First-principles data

CO(ads) on tetragonal MoSi₂(112), Si termination, periodic surface cell of 1.24 square nanometres
functional: RPBE//rev-vdW-DF2
remark: not checked against measurements; the surface itself rearranges; at best metastable in rev-vdW-DF2
mean energy of adsorption per adsorbed species at 11.3 nm⁻² (more negative = stronger binding, zero = unbound): -0.01 eV
mean energy of adsorption per adsorbed species at 14.5 nm⁻² (more negative = stronger binding, zero = unbound): 0.26 eV

adlayer of CH₃ on the Si termination of MnP-type RhSi(011) in the b < a < c setting, periodic surface cell of 1.58 square nanometres
functional: optB88-vdW//rev-vdW-DF2
remark: not checked against measurements
mean energy of adsorption per adsorbed species at 8.8 nm⁻² (more negative = stronger binding, zero = unbound): -2.10 eV
mean energy of adsorption per adsorbed species at 10.1 nm⁻² (more negative = stronger binding, zero = unbound): -1.99 eV

NH₃/Mo(111), periodic surface cell of 1.2 square nanometres
functional: RPBE//rev-vdW-DF2
mean energy of adsorption per adsorbed species at 0.8 nm⁻² (more negative = stronger binding, zero = unbound): -0.68 eV
mean energy of adsorption per adsorbed species at 3.3 nm⁻² (more negative = stronger binding, zero = unbound): -0.55 eV
mean energy of adsorption per adsorbed species at 5.8 nm⁻² (more negative = stronger binding, zero = unbound): -0.41 eV
mean energy of adsorption per adsorbed species at 7.5 nm⁻² (more negative = stronger binding, zero = unbound): -0.25 eV
mean energy of adsorption per adsorbed species at 9.2 nm⁻² (more negative = stronger binding, zero = unbound): -0.08 eV

C₆H₆ adlayer on the Si-terminated C49-TiSi₂(021) surface (a < c < b), periodic surface cell of 1.9 square nanometres
functional: optB88-vdW//rev-vdW-DF2
remark: not checked against measurements
mean energy of adsorption per adsorbed species at 0.5 nm⁻² (more negative = stronger binding, zero = unbound): -0.59 eV
mean energy of adsorption per adsorbed species at 1.1 nm⁻² (more negative = stronger binding, zero = unbound): -0.59 eV
mean energy of adsorption per adsorbed species at 1.6 nm⁻² (more negative = stronger binding, zero = unbound): -0.61 eV
mean energy of adsorption per adsorbed species at 2.1 nm⁻² (more negative = stronger binding, zero = unbound): -0.60 eV

Ru(0001) surface with adsorbed 1,3-cyclohexadiene, 1.59 nm² cell, chd: 1,3-cyclohexadiene
functional: rev-vdW-DF2
remark: not checked against measurements; at best metastable in rev-vdW-DF2; a forced packing, past saturation
mean energy of adsorption per adsorbed species at 5.0 nm⁻² (more negative = stronger binding, zero = unbound): -0.45 eV

C₆H₆/RuSi(110), CsCl-type, Ru/Si-terminated surface, periodic surface cell of 0.97 square nanometres
functional: RPBE//rev-vdW-DF2
remark: not checked against measurements; at best metastable in rev-vdW-DF2; a forced packing, past saturation
mean energy of adsorption per adsorbed species at 3.1 nm⁻² (more negative = stronger binding, zero = unbound): 1.64 eV
mean energy of adsorption per adsorbed species at 4.1 nm⁻² (more negative = stronger binding, zero = unbound): 2.65 eV

C₂H₄/Rh(111), periodic surface cell of 1.01 square nanometres
functional: r²SCAN+rVV10//rev-vdW-DF2
remark: a forced packing, past saturation; the slab's lower magnetic state isn't used
mean energy of adsorption per adsorbed species at 7.0 nm⁻² (more negative = stronger binding, zero = unbound): -1.00 eV
mean energy of adsorption per adsorbed species at 7.9 nm⁻² (more negative = stronger binding, zero = unbound): -0.47 eV

an adlayer of NO on Mo/N-terminated β-Mo2N(001), 1.08 nm² cell
functional: rev-vdW-DF2
remark: not checked against measurements
mean energy of adsorption per adsorbed species at 0.9 nm⁻² (more negative = stronger binding, zero = unbound): -3.77 eV
mean energy of adsorption per adsorbed species at 1.9 nm⁻² (more negative = stronger binding, zero = unbound): -3.75 eV
mean energy of adsorption per adsorbed species at 2.8 nm⁻² (more negative = stronger binding, zero = unbound): -3.65 eV
mean energy of adsorption per adsorbed species at 5.6 nm⁻² (more negative = stronger binding, zero = unbound): -3.26 eV
mean energy of adsorption per adsorbed species at 10.2 nm⁻² (more negative = stronger binding, zero = unbound): -2.65 eV
mean energy of adsorption per adsorbed species at 11.1 nm⁻² (more negative = stronger binding, zero = unbound): -2.60 eV

adlayer of NO on the Si termination of Mo₃Si(110), periodic surface cell of 1.35 square nanometres
functional: rev-vdW-DF2
remark: not checked against measurements; at best metastable in rev-vdW-DF2; a forced packing, past saturation
mean energy of adsorption per adsorbed species at 17.7 nm⁻² (more negative = stronger binding, zero = unbound): -1.14 eV

adlayer of tmeda on Si-terminated NiSi2(111), 1.15 nm² cell, tmeda: tetramethylethylenediamine
functional: rev-vdW-DF2
remark: not checked against measurements; lies above a mixture of thinner and denser layers in rev-vdW-DF2
mean energy of adsorption per adsorbed species at 1.7 nm⁻² (more negative = stronger binding, zero = unbound): -1.27 eV

an adlayer of NH3 on N-terminated ε-TaN(10-11), 1.12 nm² cell
functional: rev-vdW-DF2
remark: not checked against measurements
mean energy of adsorption per adsorbed species at 0.9 nm⁻² (more negative = stronger binding, zero = unbound): -1.69 eV
mean energy of adsorption per adsorbed species at 3.6 nm⁻² (more negative = stronger binding, zero = unbound): -1.52 eV
mean energy of adsorption per adsorbed species at 4.5 nm⁻² (more negative = stronger binding, zero = unbound): -1.27 eV
mean energy of adsorption per adsorbed species at 5.4 nm⁻² (more negative = stronger binding, zero = unbound): -1.09 eV

CO/Co(0001), periodic surface cell of 0.85 square nanometres
functional: optB88-vdW//rev-vdW-DF2
remark: not checked against measurements
mean energy of adsorption per adsorbed species at 1.2 nm⁻² (more negative = stronger binding, zero = unbound): -1.71 eV
mean energy of adsorption per adsorbed species at 4.7 nm⁻² (more negative = stronger binding, zero = unbound): -1.75 eV
mean energy of adsorption per adsorbed species at 7.1 nm⁻² (more negative = stronger binding, zero = unbound): -1.75 eV
mean energy of adsorption per adsorbed species at 9.4 nm⁻² (more negative = stronger binding, zero = unbound): -1.75 eV
mean energy of adsorption per adsorbed species at 10.6 nm⁻² (more negative = stronger binding, zero = unbound): -1.64 eV
mean energy of adsorption per adsorbed species at 11.8 nm⁻² (more negative = stronger binding, zero = unbound): -1.58 eV

CH₃(ads) on δ-Ni₂Si(100), Ni termination, axes chosen so that b < a < c, periodic surface cell of 1.05 square nanometres
functional: r²SCAN+rVV10//rev-vdW-DF2
remark: not checked against measurements
mean energy of adsorption per adsorbed species at 9.6 nm⁻² (more negative = stronger binding, zero = unbound): -1.71 eV

NO on HfN(100) with mixed Hf/N termination, periodic surface cell of 1.03 square nanometres
functional: r²SCAN+rVV10//rev-vdW-DF2
remark: not checked against measurements; the surface itself rearranges; the program warned about an electronic state; may be too high, as it was run without spin; may be far too high, as forms that rebuild the surface were set aside
mean energy of adsorption per adsorbed species at 8.8 nm⁻² (more negative = stronger binding, zero = unbound): -2.41 eV

an adlayer of AlF on Al-terminated γ-TiAl(110), 1.37 nm² cell
functional: optB88-vdW//rev-vdW-DF2
remark: not checked against measurements
mean energy of adsorption per adsorbed species at 0.7 nm⁻² (more negative = stronger binding, zero = unbound): -2.02 eV
mean energy of adsorption per adsorbed species at 2.2 nm⁻² (more negative = stronger binding, zero = unbound): -1.97 eV
mean energy of adsorption per adsorbed species at 4.4 nm⁻² (more negative = stronger binding, zero = unbound): -1.99 eV
mean energy of adsorption per adsorbed species at 8.8 nm⁻² (more negative = stronger binding, zero = unbound): -1.98 eV
mean energy of adsorption per adsorbed species at 9.5 nm⁻² (more negative = stronger binding, zero = unbound): -1.98 eV

NO* adlayer on Ni–Si-terminated NiSi(010) (cell axes b < a < c), periodic surface cell of 1.16 square nanometres
functional: r²SCAN+rVV10//rev-vdW-DF2
remark: not checked against measurements; at best metastable in rev-vdW-DF2
mean energy of adsorption per adsorbed species at 13.9 nm⁻² (more negative = stronger binding, zero = unbound): -1.43 eV